DFT results

HSE06 predicts that CdBa₃Sb₂O₉ (space group P3̄m1) has a calculated band gap of 1.50 eV.
GGA-PBE gives ordered CdSe₀.₅Te₀.₅ (space group P3m1) a formation energy of -0.49 eV per atom.
LDA gives SnSiO4 (space group C2) (+1% biaxial strain in the (010) plane) a calculated band gap of 2.99 eV.
SevenNet-0 (machine-learned potential) predicts that SnCdS₂ (space group P4mm) (remark: doubtful: it includes the strain energy of another functional's geometry) has a formation energy of -0.33 eV per atom.
LDA gives ordered Sn₀.₅Ge₀.₅N (space group I4̄2d) (remark: doubtful: it includes the strain energy of another functional's geometry) a formation energy of 0.11 eV per atom.
GGA-PBEsol gives ordered Mg₀.₅Zn₀.₅Ga₂O₄ (space group F4̄3m) a density of 5.648 g/cm³, a mean distance to the nearest neighbour of 1.979 Å, a lattice constant a of 8.359 Å and a mean distance from the Ga site to its 6 nearest neighbours of 2.000 Å.
LDA (VWN) predicts that Sn₂TiSrSi₂ (space group Amm2) has a density of states within about 0.2 eV of the Fermi level of 0.708 states/eV per atom.
GGA-PBE gives AlIn₂PAs₂ (space group Cm) (at 4 GPa) a longest distance from Al to its first shell of neighbours of 2.456 Å and a change in volume of -5.821 %.
GGA-PBE gives ordered TiNb₀.₅Ta₀.₅Si₂ (space group Pmmm) (+0.8% biaxial strain in the (010) plane) a volume of 15.5 Å³ per atom.
GGA-PBE predicts that Ti₃NiLa₂O₁₀ (space group I4̄m2) (-1.5% biaxial strain in the (110) plane) has a density of states within about 0.4 eV of the Fermi level of 0.152 states/eV per atom.
PBE+D3(BJ) predicts that TaWSSe3 (space group P3m1) (+0.75% biaxial strain in the (0001) plane) has a density of states within about 0.2 eV of the Fermi level of 0.436 states/eV per atom, an energy relative to the unstrained cell of 1.395 meV/atom and a mean in-plane stress, positive in tension of 1.714 GPa.
PBEsol+SOC predicts that rhombohedral elemental antimony (space group R3̄m) (+0.5% uniaxial strain along [11-20]) (remark: doubtful) has a density of states within about 0.2 eV of the Fermi level of 0.082 states/eV per atom.